Calculated properties

| formula | symmetry | method | mean nearest-neighbour (NN) distance of zinc for a coordination number of 4 [angstrom] | mean nearest-neighbour (NN) distance of magnesium for a coordination number of 4 [angstrom] |
|---|---|---|---|---|
| MgZn2Al2Si3N8 | Pm | GGA-PBEsol | 2.014 | 2.009 |
| MgZn5S2Se3Te | Pm | r²SCAN | 2.457 | 2.538 |